Calculated properties

[PET-OMat-S (machine-learned potential)] InGa2PAs2(11-20) surface [P3m1], 6.2 Å thick: specific surface energy = 0.52 J/m^2
[EAM (force field)] WMo2(0 0 1) surface [Cmcm], 8.9 Å thick: specific surface energy = 2.32 J/m^2
[revPBE] B2 ScCu(1 1 0) surface, 13.8 Å thick (remark: doubtful: it includes the strain energy of another functional's geometry): specific surface energy = 1.18 J/m^2
[PET-MAD-S 1.6 (machine-learned potential)] In2Ga3As5(1 0 0) surface [I-4m2], 4.1 Å thick: specific surface energy = 0.51 J/m^2
[BLYP] delta′-Ti2N(0 0 1) surface [I4_1/amd], 8.9 Å thick (remark: doubtful: it includes the strain energy of another functional's geometry): specific surface energy = 1.46 J/m^2
[r2SCAN meta-GGA] α-AuTi3(1 1 1) surface [Pm-3m], 9.3 Å thick: specific surface energy = 1.97 J/m^2
[r2SCAN meta-GGA] Al4AsSb3 [R3m], (11-20) surface, 8.5 Å film: specific surface energy = 0.63 J/m^2
[DFT (PBEsol)] In2O3(1 0 0) surface [C2/m], 17.4 Å thick: specific surface energy = 0.88 J/m^2
[optB88-vdW] Ru3Al [Immm], (010) surface, 6.5 Å film (remark: doubtful: it includes the strain energy of another functional's geometry): specific surface energy = 2.19 J/m^2
[DFT (PBEsol)] PdSeS(0 0 1) surface [P2_1/c], 5.8 Å thick: specific surface energy = 0.43 J/m^2
[DFT (PBE)] rock-salt PbSe(1 1 0) surface [Fm-3m], 6.6 Å thick: specific surface energy = 0.51 J/m^2
[PET-OMat-S (machine-learned potential)] FeB-type TiSi(1 0 0) surface [Pnma], 6.5 Å thick: specific surface energy = 2.27 J/m^2
[r2SCAN meta-GGA] Mg4SSe3(11-20) surface [P-6m2], 6.7 Å thick: specific surface energy = 0.50 J/m^2
[PET-OMat-S (machine-learned potential)] ZnGePAs [R3m], (11-20) surface, 6.0 Å film: specific surface energy = 0.49 J/m^2
[PW91] AuAg(11-20) surface [R-3m], 5.9 Å thick (remark: doubtful: it includes the strain energy of another functional's geometry): specific surface energy = 0.91 J/m^2
[DFT (PBEsol)] FeCoB(1 1 0) surface [Fmmm], 3.5 Å thick: specific surface energy = 2.96 J/m^2